{"compound": "ZnSe (space group F-43m) doped with 3.4×10²⁰ cm⁻³ As occupying 1.56% of the Se sublattice", "system": "periodic array of neutral dopants, at the undoped r2SCAN lattice, no spin-orbit coupling", "method": "TASK on r2SCAN geometries", "remark": "not checked against measurements; its carriers are neither clearly free nor bound; the valence band edge is ill-defined", "dopant-induced shift ΔE of the lowest-lying sublevel of the minority-spin valence-band edge [eV]": -0.162, "spectral weight of the lowest-lying minority-spin level derived from the valence-band edge [%]": 39, "doping-induced shift of the second-lowest level of the split valence band edge (minority spin) [eV]": 0.187, "spectral weight of the second-lowest minority-spin level derived from the valence-band edge [%]": 60}